DFT results

formula, symmetry, case, method, largest moment of an atom by PBEsol+U+V [μB]
TiCrBr6, P-31c, element: Cr, PBEsol+U+V (U and V by linear response), 3.13
VO2(B), C2/m, element: V, PBEsol+U+V (U and V by linear response), 0.86
Ti7Fe13O30, P1, element: Fe, PBEsol+U+V (U and V by linear response), 3.82